First-principles data

Formula & Space group & Method & Computed smallest direct gap [eV] \\
\hline
SnSbSe & Pnna & HSE & 1.649 \\